First-principles data

Formula	Symmetry	System	Theory	Remark	Result
θ-tantalum mononitride	P-6m2	vacancy–zinc defect pair (V_Ta–Zn_Ta), in the lowest-lying minimum on its diffusion path	PBEsol	a doubtful electronic state; not checked against measurements	relaxation volume -4.3 Å³; local moment on the solute 0.0 μB; change in the total moment from the defect 0.0 μB
β-Si3N4(0001) precovered with 6.0 F/nm² and 6.0 NH/nm², with 0.7 N/nm² each then replaced by 3 F	-	reaction N(surface) + 3/2 F2(g) → 3 F(surface) + 1/2 N2(g), 1.50 nm^2 surface supercell	rev-vdW-DF2//r2SCAN+rVV10	not checked against measurements; a rebuilt layer, which a real surface needn't reach	mean reaction energy (from zero up to this coverage) -9.58 eV
O_i defect in amorphous In-Ga-Zn oxide, cation ratio In:Ga:Zn = 1:3:2	-	site with a peroxide configuration at q = 0, O–Ga = 1.87 Å and O–Zn = 2.03 Å on one O, O–Zn = 2.13 Å and O–In = 2.20 Å on the other	HSE06	a learned potential made the glass; not checked against measurements, and a related check on crystals missed; the RPA puts such levels lower in energy; one site in one model; includes a lasting rearrangement of the glass	transition level below conduction band (0/-2) 1.05 eV
reaction SiCl2N(CH3)2* → N(CH3)2* + SiCl2* on Si/Ti-terminated C54-TiSi2(131) (axes a < b < c)	-	-	optB88-vdW//rev-vdW-DF2	not checked against measurements	reaction energy (each species adsorbed separately) -0.44 eV
O2 interstitial in amorphous InGaZnO4	-	site: beside a void, species at charge 0: triplet O2, metal bonds: In at 2.62 Å for one O, none for the other O	HISS	a learned potential made the glass; not checked against measurements, and a related check on crystals missed; one site in one model; includes a lasting rearrangement of the glass	transition level below conduction band (0/-2) 1.03 eV; transition level below conduction band (-1/-2) 0.98 eV
amorphous SiO2 with 4.1 OH per nm²	-	band of the C-C stretch of CH bonded to two C (mixed with the bend of CH bonded to two C; the 2nd highest in wavenumber of 4 such; one mode per cell) at the reacting site after the step O-H* + SiPh(OMe)3 → O-SiPh(OMe)2* + MeOH, 1.5 nm² cell	r2SCAN+rVV10	one small patch, and a learned potential made the glass; the product may have lower forms	mean length of the stretching bonds 1.394 Å; Cartesian force constant between the bond's two atoms (along the bond) 31.9 eV/Å²; share of the named motion in the band 66 %
2H-stacked WSe2 (P63/mmc) in which tantalum substitutes for 2% of the tungsten atoms (impurity density 3.2×10²⁰ cm⁻³)	-	neutral dopants periodically arranged in the layered bulk, cell fixed to the undoped r2SCAN+rVV10 one, spin-orbit interaction omitted	r2SCAN on r2SCAN+rVV10 geometries	not checked against measurements	dopant scattering potential for holes (rms matrix element times cell volume, between states 1.16 Å⁻¹ apart and 0.22 eV from the band edge) 22 eV Å³
zinc(II) sulfide (ZnS)	F-43m	shear displacement of 1/2[1-10] across the (111) slip plane, shuffle set, normal strain of −3% (negative = compressive), energies as enthalpies at that constant normal stress	r²SCAN	not checked against measurements	unstable stacking fault energy (relaxed only along the normal) 997 mJ/m²; fraction of the slip at the energy's maximum (relaxed only along the normal) 0.5; greatest restoring stress (relaxed only along the normal) 8.85 GPa
3C-carborundum	F-43m	chlorine substituting for carbon (Cl_C), 3C polytype, charge +2, spin 1/2, about Td symmetry, nucleus: C with 4 Si at 1.88 to 1.89 Å, 5.25 Å from the atom with the most spin, mean of 4 alike	HSE06	the cell is far too small for this state	principal ¹³C hyperfine value (smallest in size) 11.3 MHz; principal ¹³C hyperfine value (middle in size) 11.3 MHz; principal ¹³C hyperfine value (largest in size) 11.4 MHz; core-polarization part of the isotropic ¹³C hyperfine coupling 0.35 MHz
anatase TiO2 (001) (bulk I41/amd, free-standing slab, 6 cation layers)	-	(2×2) surface cell of 57 Å², 3 NH3 adsorbed per side	r2SCAN on r2SCAN+rVV10 geometries	not checked against measurements; these methods wrongly put other TiO2 phases below rutile	energy relative to the bulk rutile (P42/mnm) phase and free NH3 at 0 K 95.8 meV per cation; energy of the crystal that it was cut from relative to the bulk rutile (P42/mnm) phase -42.5 meV per cation
BN	F-43m	interstitial As	r²SCAN	the spin is unsure; a lower state may be missing; the guest may have taken a host atom's site	unpaired electrons (charge +3) 0.0; unpaired electrons (charge +1) 0.0; unpaired electrons (charge 0) 1; unpaired electrons (charge -1) 0.0; local moment on the As atom (charge 0, in its PAW sphere) 0.02 μB
hafnium zirconate (HfZrO4)	Pc	vacancy on the zirconium sublattice (V_Zr), overall spin moment 0 μB when the defect charge is -2, 1 μB when it is -3, metastable arrangement when it is -2	HISS	a lower electronic state was found; one charge is never the lowest (negative U); such values missed their lab check	relaxation energy (charge -2, from the geometry of charge -3) 3.15 eV
Ir4Si5	P21/m	r2SCAN cell and atomic positions, with c > a > b	PBEsol + Boltzmann transport with a constant mean free path	not checked against measurements	transverse orbital magnetoresistance Δρ/ρ (averaged over three axes, with field times mean free path at 100 T nm) 1.2 %; transverse orbital magnetoresistance Δρ/ρ (averaged over three axes, with field times mean free path at 1000 T nm) 33 %; longitudinal orbital magnetoresistance Δρ/ρ (averaged over three axes, with field times mean free path at 100 T nm) 0.40 %; longitudinal orbital magnetoresistance Δρ/ρ (averaged over three axes, with field times mean free path at 1000 T nm) 10 %
reaction AlH2(Me-amd)* → AlH(Me-amd)* + H* on Ru(0001)	-	Me-amd: N,N'-dimethylacetamidinate	harmonic transition-state theory on rev-vdW-DF2	this method missed its lab check on barriers	log10 of the forward rate constant in s⁻¹ (200 °C) 13.0; log10 of the forward rate constant in s⁻¹ (300 °C) 13.1; log10 of the forward rate constant in s⁻¹ (400 °C) 13.1; log10 of the backward rate constant in s⁻¹ (300 °C, per site at unit coverages) 12.4; log10 of the reaction probability per collision from the gas (300 °C) 0.0
V2B3	Cmcm	at the r2SCAN equilibrium geometry, lattice constants ordered c < a < b	r2SCAN + Boltzmann transport with a constant relaxation time	this method missed its lab check on Hall coefficients for a constant mean free path; the mean Hall coefficient's sign depends on the scattering that is assumed	ordinary weak-field Hall coefficient at 295 K (negative if electron-like) (field along a) -0.658 ×10⁻¹⁰ m³/C; ordinary weak-field Hall coefficient at 295 K (negative if electron-like) (field along b) 0.060 ×10⁻¹⁰ m³/C; ordinary weak-field Hall coefficient at 295 K (negative if electron-like) (field along c) -0.865 ×10⁻¹⁰ m³/C; ordinary weak-field Hall coefficient at 295 K (negative if electron-like) (averaged over directions) -0.488 ×10⁻¹⁰ m³/C
vacuum-separated ZrO2 (112) slab containing 8 cation planes and constructed from the tetragonal structure (space group P42/nmc)	-	orientation referred to a 3.6 Å × 3.6 Å × 5.2 Å cell, in-plane strain εxx = εyy = -3%, uncovered faces	one-shot HSE06 on r2SCAN+rVV10 orbitals and geometries	not checked against measurements	energy of the equally strained crystal that it was cut from relative to the bulk monoclinic (P21/c) phase without strain 150.8 meV per cation
non-crystalline In–Ga–Zn oxide with [In]:[Ga]:[Zn] = 1:1:2	-	Ga atom (bonded to 4 O at 1.82 to 1.90 Å), sample 6, generated by quenching, no defect introduced	HSE06 on r2SCAN geometries	such values missed their lab check; a learned potential made the glass	quadrupole coupling C_Q of ⁷¹Ga -24.2 MHz
sinoite (disilicon dinitride oxide)	-	boron substituting for silicon (B_Si), charge 0, spin 1/2, about C1 symmetry, nucleus: O with 2 Si at 1.62 to 1.64 Å, 2.77 Å from the atom with the most spin	PBEsol on HSE06 geometries	-	isotropic ¹⁷O hyperfine coupling a -2.30 MHz; axial ¹⁷O hyperfine coupling b (A∥ = a + 2b) -3.93 MHz; quadrupole coupling eQVzz/h of ¹⁷O -5.17 MHz; net spin on the atom (in its Voronoi cell) 0.023 electrons
non-crystalline In–Ga–Zn oxide with [In]:[Ga]:[Zn] = 5:1:3	-	O atom (bonded to 3 In; 2.22 Å from the defect) at an O vacancy (charge +2; the missing O was bonded to 4 In; nearest metals In at 2.2 Å, In at 2.4 Å, In at 2.4 Å, In at 2.4 Å and Zn at 3.6 Å)	r²SCAN	such values missed their lab check; a learned potential made the glass	quadrupole coupling C_Q of ¹⁷O 5.73 MHz; field-gradient asymmetry η 0.41
zincblende boron monophosphide	-	lanthanum substituting for boron (La_B), charge state 0, optimized geometry with off-center La, 1E20 defects/cc	r2SCAN + T-matrix and Boltzmann transport	this method missed its lab check; rough, as an atom is too loosely held to be harmonic	mean phonon-defect scattering rate from the mass change alone (1.5 THz) 0.75 ns⁻¹; mean phonon-defect scattering rate from the mass change alone (2 THz) 3.0 ns⁻¹; mean phonon-defect scattering rate from the mass change alone (3 THz) 37 ns⁻¹; mean phonon-defect scattering rate from the mass change alone (4 THz) 570 ns⁻¹; mean phonon-defect scattering rate from the mass change alone (6 THz) 100 ns⁻¹; mean phonon-defect scattering rate from the mass change alone (8 THz) 73 ns⁻¹
perovskite modification of SrTiO3	-	(111) film clamped to the lattice of LaNiO3, space group C2/m, pseudocubic axes a ≤ b ≤ c	PBEsol on r2SCAN+rVV10 geometries	this method missed its lab check	optical permittivity along a 6.26; optical permittivity along b 6.34; optical permittivity along c 6.34
bare (110) face of tungsten	-	reaction HfCp(NMe2)3 → C11H22HfN3* + H* (by C-H scission; HfCp(NMe2)3 = (cyclopentadienyl)tris(dimethylamido)hafnium) at a full inhibitor layer of isopropanol (bound by iPrOH → C3H7O* + ½ H2; 4.0 per nm²), less one molecule per cell,, simulation cell cross-section 1.48 nm²	r2SCAN+rVV10	an unconfirmed saddle	Bader charge of the reacting W atom at the transition state 0.22 e; Bader charge of the reacting C atom at the transition state 0.18 e; Bader charge of the reacting H atom at the transition state -0.19 e
one cesium atom on free-standing graphene with a double vacancy whose 4 edge atoms are replaced by nitrogen	-	-	r2SCAN+rVV10	not checked against measurements	barrier to pass through the sheet from where it lands 8.32 eV
substitutional N on the O site in amorphous Ga-Zn-O (Ga:Zn = 2:1)	-	in place of an O atom that had three Ga nearest neighbors at 1.84, 1.86 and 1.89 Å	HSE06	a learned potential made the glass; not checked against measurements, and a related check on crystals missed; the RPA puts such levels lower in energy; one site in one model	transition level below conduction band (+1/-1) 1.29 eV
amorphous In2O3	-	O atom (bonded to 4 In at 2.15 to 2.24 Å) (the higher in coupling of 2 such), sample 3, generated by quenching, no defect introduced	r²SCAN	such values missed their lab check; a learned potential made the glass	quadrupole coupling C_Q of ¹⁷O -2.14 MHz; field-gradient asymmetry η 0.55
gaseous YBr3	-	name: yttrium tribromide	ωB97M-V//ωB97X-D3(BJ)	-	Y 4d share of the extra electron's orbital in the relaxed anion 43 %; Y 5s share of the extra electron's orbital in the relaxed anion 39 %; share of the extra electron's orbital in the relaxed anion that lies outside the free atoms' occupied shells 17 %; root-mean-square radius of the extra electron's orbital in the relaxed anion 2.0 Å
La-Ta co-doped m-HfO2 (P21/c), 6.25 cat% La and 6.25 cat% Ta	-	+2% biaxial strain relative to the polar phase's (001) plane, lowest-energy orientation for this phase, one Hf28La2Ta2O64 SQS cell	PBEsol	not checked against measurements	mean static permittivity (at fixed strain) 20.1; static permittivity normal to the film (at fixed strain, with its long axis in the film's plane and its twofold axis in the film's plane) 23.3; mean optical permittivity 5.00; lowest principal static permittivity (at fixed strain) 16.5; middle principal static permittivity (at fixed strain) 20.2; highest principal static permittivity (at fixed strain) 23.7
gas-phase dissociative electron attachment e⁻ + HfCpH → HfCp + H⁻	-	-	r2SCAN-D4//ωB97X-D3(BJ)	not checked against measurements; a ground state's spin is unsure; a structure keeps a stray imaginary mode	thermochemical threshold energy at 0 K 2.42 eV
aluminium nitride (AlN)	-	arsenic substituting for aluminum (As_Al), charge +1, spin 1/2, about Cs symmetry, nucleus: N with 3 Al at 1.88 to 1.91 Å and 1 As at 2.04 Å, with the most spin	HSE06	this charge is never the stable one	net p spin on the atom (in its PAW sphere) 0.171 electrons
acid hydrolysis of the Si–Si bond in the silicon cluster model Si(OH)3-SiH3 by H3O⁺ in aqueous solution	-	3 extra explicit H2O, [etchant] = 1 M, associative pathway	ωB97M-V/C-PCM//B3LYP-D4	this method missed its lab check; the change with temperature is unreliable; probably too high, as the hydronium must stay beside the bond	log10 of the Eyring rate per bond in s⁻¹ (80 °C, 1 mol/L of etchant) -12.2; log10 of the Eyring rate per bond in s⁻¹ (160 °C, 1 mol/L of etchant) -9.4
the reaction Al(CH3)3F* → Al(CH3)2F* + CH3* on Al-terminated RuAl(100)	-	-	harmonic transition-state theory on RPBE//rev-vdW-DF2	the saddle has no imaginary mode on a rigid slab	log10 of the forward rate constant in s⁻¹ (200 °C) 11.8; log10 of the forward rate constant in s⁻¹ (300 °C) 11.9; log10 of the forward rate constant in s⁻¹ (400 °C) 12.0; log10 of the backward rate constant in s⁻¹ (300 °C, per site at unit coverages) 6.6
copper (Cu)	Fm-3m	one-dimensional strain normal to (100), laterally clamped	RPBE	not checked against measurements; in r2SCAN an instability sets in before the peak	ideal strength in uniaxial strain (first peak of the true stress) 20.7 GPa; engineering tensile strain at the peak stress 33 %